Simulation summary

At the r2SCAN meta-GGA level, TiSiO₄ (Cmmm) shows a lattice thermal conductivity along the most conductive direction at room temperature (BTE, r2SCAN) of 34.88 W m-1 K-1. At the r2SCAN meta-GGA level, fergusonite LaNbO4 (C2/c) shows a lattice thermal conductivity along the most conductive direction at room temperature (BTE, r2SCAN) of 3.41 W m-1 K-1. At the r2SCAN meta-GGA level, BaAg2SnS4 (I222) shows a lattice thermal conductivity along the most conductive direction at room temperature (BTE, r2SCAN) of 0.81 W m-1 K-1. According to r2SCAN meta-GGA, Li₂ZnSiTe₄ (I-42m) has a lattice thermal conductivity along the most conductive direction at room temperature (BTE, r2SCAN) of 6.96 W m-1 K-1. At the r2SCAN meta-GGA level, MgMo₃S₄ (P-1) shows a lattice thermal conductivity along the most conductive direction at room temperature (BTE, r2SCAN) of 2.93 W m-1 K-1. According to r2SCAN+rVV10, AgInSiSe₄ (I-4) has a lattice thermal conductivity along the most conductive direction at room temperature (BTE, r2SCAN) of 2.15 W m-1 K-1. According to r2SCAN meta-GGA, PaCF (R-3m) (temperature: 300) has a lattice thermal conductivity along the most conductive direction at room temperature (BTE, r2SCAN) of 9.98 W m-1 K-1, an isotopically pure average lattice thermal conductivity at room temperature (r2SCAN, BTE) of 8.16 W m-1 K-1, a four-phonon scattering fraction for heat-carrying modes at room temperature from the Boltzmann transport equation with r2SCAN of 4.9 %, a Λ at κ_cum/κL = 0.5 (r2SCAN phonon BTE, 300 K) of 41.6 nm, a κL along a at room temperature (BTE, r2SCAN) of 9.98 W m-1 K-1 and a BTE-calculated b-direction phonon thermal conductivity κph at room temperature in r2SCAN of 9.98 W m-1 K-1. At the r2SCAN meta-GGA level, PrSmTe₃ (Pnma) shows a lattice thermal conductivity along the most conductive direction at room temperature (BTE, r2SCAN) of 2.28 W m-1 K-1. At the r2SCAN+rVV10 level, zinc-blende ZnS (F-43m) shows a lattice thermal conductivity along the most conductive direction at room temperature (BTE, r2SCAN) of 38.64 W m-1 K-1. At the r2SCAN+rVV10 level, CdSbP (C2) shows a lattice thermal conductivity along the most conductive direction at room temperature (BTE, r2SCAN) of 3.31 W m-1 K-1. At the r2SCAN+rVV10 level, AgIn₂PSe₂ (I-4m2) shows a lattice thermal conductivity along the most conductive direction at room temperature (BTE, r2SCAN) of 1.54 W m-1 K-1 and a ΔκL/κL from natural to isotopically pure composition (r2SCAN+vdW, 300 K) of 0.4 %. According to r2SCAN meta-GGA, MgTe (F-43m) (temperature: 300) has a lattice thermal conductivity along the most conductive direction at room temperature (BTE, r2SCAN) of 18.08 W m-1 K-1, an isotopically pure average lattice thermal conductivity at room temperature (r2SCAN, BTE) of 19.17 W m-1 K-1, a four-phonon scattering fraction for heat-carrying modes at room temperature from the Boltzmann transport equation with r2SCAN of 19.0 %, a Λ at κ_cum/κL = 0.5 (r2SCAN phonon BTE, 300 K) of 122.4 nm, a κL along a at room temperature (BTE, r2SCAN) of 18.08 W m-1 K-1 and a BTE-calculated b-direction phonon thermal conductivity κph at room temperature in r2SCAN of 18.08 W m-1 K-1. At the r2SCAN+rVV10 level, MgHg₂CdTe₄ (I-42m) shows a lattice thermal conductivity along the most conductive direction at room temperature (BTE, r2SCAN) of 0.74 W m-1 K-1 and a ΔκL/κL from natural to isotopically pure composition (r2SCAN+vdW, 300 K) of 0.45 %. According to r2SCAN meta-GGA, ferroelectric LiNbO₃ has a lattice thermal conductivity along the most conductive direction at room temperature (BTE, r2SCAN) of 5.52 W m-1 K-1. At the r2SCAN meta-GGA level, La2ThS5 (Pnma) shows a lattice thermal conductivity along the most conductive direction at room temperature (BTE, r2SCAN) of 2.74 W m-1 K-1. At the r2SCAN meta-GGA level, Sr₆CdZr(BO₃)₆ (R-3) shows a lattice thermal conductivity along the most conductive direction at room temperature (BTE, r2SCAN) of 1.62 W m-1 K-1. At the r2SCAN+rVV10 level, ZnBe₃Te₄ (I-42m) (temperature: 300) shows a lattice thermal conductivity along the most conductive direction at room temperature (BTE, r2SCAN) of 23.76 W m-1 K-1, an isotopically pure average lattice thermal conductivity at room temperature (r2SCAN, BTE) of 25.71 W m-1 K-1, a four-phonon scattering fraction for heat-carrying modes at room temperature from the Boltzmann transport equation with r2SCAN of 7.5 %, a Λ at κ_cum/κL = 0.5 (r2SCAN phonon BTE, 300 K) of 162.3 nm, a κL along a at room temperature (BTE, r2SCAN) of 23.76 W m-1 K-1 and a BTE-calculated b-direction phonon thermal conductivity κph at room temperature in r2SCAN of 23.76 W m-1 K-1. At the r2SCAN meta-GGA level, orthorhombic BeSiN₂ (temperature: 300) shows a lattice thermal conductivity along the most conductive direction at room temperature (BTE, r2SCAN) of 148.10 W m-1 K-1, an isotopically pure average lattice thermal conductivity at room temperature (r2SCAN, BTE) of 150.32 W m-1 K-1, a four-phonon scattering fraction for heat-carrying modes at room temperature from the Boltzmann transport equation with r2SCAN of 1.8 %, a Λ at κ_cum/κL = 0.5 (r2SCAN phonon BTE, 300 K) of 196.7 nm, a κL along a at room temperature (BTE, r2SCAN) of 146.31 W m-1 K-1 and a BTE-calculated b-direction phonon thermal conductivity κph at room temperature in r2SCAN of 139.97 W m-1 K-1. According to r2SCAN meta-GGA, ZnGaAsS (R3m) has a lattice thermal conductivity along the most conductive direction at room temperature (BTE, r2SCAN) of 20.40 W m-1 K-1 and a r2SCAN gain in phonon thermal conductivity at room temperature with all elements monoisotopic of 2.8 %. According to r2SCAN meta-GGA, Zn₂PbSiAs₄ (I-4) has a lattice thermal conductivity along the most conductive direction at room temperature (BTE, r2SCAN) of 9.27 W m-1 K-1. At the r2SCAN+rVV10 level, ordered Ga₀.₅Al₀.₅Sb (P-4m2) shows a lattice thermal conductivity along the most conductive direction at room temperature (BTE, r2SCAN) of 43.21 W m-1 K-1. At the r2SCAN meta-GGA level, Mg3MoO6 (R-3) (temperature: 300) shows a lattice thermal conductivity along the most conductive direction at room temperature (BTE, r2SCAN) of 3.38 W m-1 K-1, an isotopically pure average lattice thermal conductivity at room temperature (r2SCAN, BTE) of 3.28 W m-1 K-1, a four-phonon scattering fraction for heat-carrying modes at room temperature from the Boltzmann transport equation with r2SCAN of 8.8 %, a Λ at κ_cum/κL = 0.5 (r2SCAN phonon BTE, 300 K) of 20.7 nm, a κL along a at room temperature (BTE, r2SCAN) of 3.38 W m-1 K-1 and a BTE-calculated b-direction phonon thermal conductivity κph at room temperature in r2SCAN of 3.38 W m-1 K-1. According to r2SCAN meta-GGA, InAlO₃ (P6₃/mmc) has a lattice thermal conductivity along the most conductive direction at room temperature (BTE, r2SCAN) of 30.03 W m-1 K-1. According to r2SCAN+rVV10, AgIn₂SbTe₂ (I-4m2) has a lattice thermal conductivity along the most conductive direction at room temperature (BTE, r2SCAN) of 2.50 W m-1 K-1. At the r2SCAN meta-GGA level, Ag₂CdSnTe₄ (I-4) (temperature: 300) shows a lattice thermal conductivity along the most conductive direction at room temperature (BTE, r2SCAN) of 1.44 W m-1 K-1, an isotopically pure average lattice thermal conductivity at room temperature (r2SCAN, BTE) of 1.37 W m-1 K-1, a four-phonon scattering fraction for heat-carrying modes at room temperature from the Boltzmann transport equation with r2SCAN of 28.7 %, a Λ at κ_cum/κL = 0.5 (r2SCAN phonon BTE, 300 K) of 82.8 nm, a κL along a at room temperature (BTE, r2SCAN) of 1.33 W m-1 K-1 and a BTE-calculated b-direction phonon thermal conductivity κph at room temperature in r2SCAN of 1.33 W m-1 K-1. At the r2SCAN+rVV10 level, Bi₂CdO₂Se₂ (P-4m2) (temperature: 300) shows a lattice thermal conductivity along the most conductive direction at room temperature (BTE, r2SCAN) of 2.24 W m-1 K-1, an isotopically pure average lattice thermal conductivity at room temperature (r2SCAN, BTE) of 1.71 W m-1 K-1, a four-phonon scattering fraction for heat-carrying modes at room temperature from the Boltzmann transport equation with r2SCAN of 13.5 %, a Λ at κ_cum/κL = 0.5 (r2SCAN phonon BTE, 300 K) of 5.3 nm, a κL along a at room temperature (BTE, r2SCAN) of 2.24 W m-1 K-1 and a BTE-calculated b-direction phonon thermal conductivity κph at room temperature in r2SCAN of 2.24 W m-1 K-1. At the r2SCAN+rVV10 level, Bi₂SeS₂ (Pnma) (temperature: 300) shows a lattice thermal conductivity along the most conductive direction at room temperature (BTE, r2SCAN) of 2.02 W m-1 K-1, an isotopically pure average lattice thermal conductivity at room temperature (r2SCAN, BTE) of 1.22 W m-1 K-1, a four-phonon scattering fraction for heat-carrying modes at room temperature from the Boltzmann transport equation with r2SCAN of 9.8 % and a Λ at κ_cum/κL = 0.5 (r2SCAN phonon BTE, 300 K) of 17.6 nm. According to r2SCAN+rVV10, Cu₂BeSnS₄ (I-4) (temperature: 300) has a lattice thermal conductivity along the most conductive direction at room temperature (BTE, r2SCAN) of 7.69 W m-1 K-1, an isotopically pure average lattice thermal conductivity at room temperature (r2SCAN, BTE) of 7.72 W m-1 K-1, a four-phonon scattering fraction for heat-carrying modes at room temperature from the Boltzmann transport equation with r2SCAN of 12.6 %, a Λ at κ_cum/κL = 0.5 (r2SCAN phonon BTE, 300 K) of 142.0 nm, a κL along a at room temperature (BTE, r2SCAN) of 7.69 W m-1 K-1 and a BTE-calculated b-direction phonon thermal conductivity κph at room temperature in r2SCAN of 7.69 W m-1 K-1. At the r2SCAN meta-GGA level, BiScO₃ (R3c) shows a lattice thermal conductivity along the most conductive direction at room temperature (BTE, r2SCAN) of 3.50 W m-1 K-1. At the r2SCAN meta-GGA level, pyrochlore Y₂Ge₂O₇ shows a lattice thermal conductivity along the most conductive direction at room temperature (BTE, r2SCAN) of 7.80 W m-1 K-1. According to r2SCAN meta-GGA, In₂Te₂Se (Cc) has a lattice thermal conductivity along the most conductive direction at room temperature (BTE, r2SCAN) of 2.22 W m-1 K-1. According to r2SCAN meta-GGA, AlSiCN (Pmn2₁) has a lattice thermal conductivity along the most conductive direction at room temperature (BTE, r2SCAN) of 295.01 W m-1 K-1.